Calculated properties

1. Ti5RhZn4 (P4/mmm): DFT-r2SCAN PDOS(EF) of titanium 3d orbitals per eV per atom of Ti 0.80, PDOS(EF) of rhodium 4d orbitals per eV per atom of Rh 0.71, PDOS(EF) of zinc 3d orbitals per eV per atom of Zn 0.011
2. ScPt4 (Imma): DFT-r2SCAN PDOS(EF) of scandium 3d orbitals per eV per atom of Sc 0.21, PDOS(EF) of platinum 5d orbitals per eV per atom of Pt 0.61
3. Al4InAg3Ca2 (P-4m2): DFT-r2SCAN PDOS(EF) of calcium 3d orbitals per eV per atom of Ca 0.43, PDOS(EF) of silver 4d orbitals per eV per atom of Ag 0.070, PDOS(EF) of indium 5s orbitals per eV per atom of In 0.027, PDOS(EF) of indium 5p orbitals per eV per atom of In 0.31, PDOS(EF) of aluminum 3p orbitals per eV per atom of Al 0.55
4. Sn3Pt12V (P4/mmm): DFT-r2SCAN PDOS(EF) of vanadium 3d orbitals per eV per atom of V 0.62, PDOS(EF) of platinum 5d orbitals per eV per atom of Pt 0.43, PDOS(EF) of tin 5s orbitals per eV per atom of Sn 0.004, PDOS(EF) of tin 5p orbitals per eV per atom of Sn 0.085
5. ordered LaMg0.5Zn0.5 (P4/mmm): DFT-r2SCAN PDOS(EF) of lanthanum 5d orbitals per eV per atom of La 1.23, PDOS(EF) of lanthanum 4f orbitals per eV per atom of La 0.11, PDOS(EF) of zinc 3d orbitals per eV per atom of Zn 0.016
6. Rh7Mg4Sb6 (Im-3m): DFT-r2SCAN PDOS(EF) of rhodium 4d orbitals per eV per atom of Rh 0.34, PDOS(EF) of antimony 5s orbitals per eV per atom of Sb 0.043, PDOS(EF) of antimony 5p orbitals per eV per atom of Sb 0.20
7. Zn3IrSr (C2/m): DFT-r2SCAN PDOS(EF) of strontium 4d orbitals per eV per atom of Sr 0.67, PDOS(EF) of iridium 5d orbitals per eV per atom of Ir 0.48, PDOS(EF) of zinc 3d orbitals per eV per atom of Zn 0.013
8. TaLa6O12 (R-3): DFT-r2SCAN PDOS(EF) of lanthanum 5d orbitals per eV per atom of La 0.037, PDOS(EF) of lanthanum 4f orbitals per eV per atom of La 0.083, PDOS(EF) of tantalum 5d orbitals per eV per atom of Ta 0.009, PDOS(EF) of oxygen 2p orbitals per eV per atom of O 0.73
9. SnNi14Ta (P4/mmm): DFT-r2SCAN PDOS(EF) of tantalum 5d orbitals per eV per atom of Ta 0.51, PDOS(EF) of nickel 3d orbitals per eV per atom of Ni 1.09, PDOS(EF) of tin 5s orbitals per eV per atom of Sn 0.058, PDOS(EF) of tin 5p orbitals per eV per atom of Sn 0.17
10. Pt5Pd5Fe2 (C2/m): DFT-r2SCAN PDOS(EF) of iron 3d orbitals per eV per atom of Fe 0.43, PDOS(EF) of palladium 4d orbitals per eV per atom of Pd 0.60, PDOS(EF) of platinum 5d orbitals per eV per atom of Pt 0.69
11. AlMn6P4 (P-6m2): DFT-r2SCAN PDOS(EF) of manganese 3d orbitals per eV per atom of Mn 0.61, PDOS(EF) of aluminum 3p orbitals per eV per atom of Al 0.097, PDOS(EF) of phosphorus 3p orbitals per eV per atom of P 0.16
12. AuPt12Mn3 (P4/mmm): DFT-r2SCAN PDOS(EF) of manganese 3d orbitals per eV per atom of Mn 0.21, PDOS(EF) of platinum 5d orbitals per eV per atom of Pt 0.82, PDOS(EF) of gold 5d orbitals per eV per atom of Au 0.25